First-principles data

hexagonal MoRu3 in P63/mmc by LDA → theoretical energy gap 0.00 eV